Simulation summary

bare (010)-oriented β-Ga2O3 surface, C atom (in CH3; bonded to 3 H, and to Ga of the surface) of reacted AlMe2Cl (split into CH3AlCl (on Ga and O) and CH3 (on Ga)), 0.73 nm⁻² coverage by r2SCAN ΔSCF on r2SCAN+rVV10 geometries (remark: its lab check passed, but had no case like this; the surface is metastable, as it has a lower form; other products may be lower) => core-level C 1s binding energy (from the vacuum level of the adsorbate-free surface, calibrated to one measured line) 289.12 eV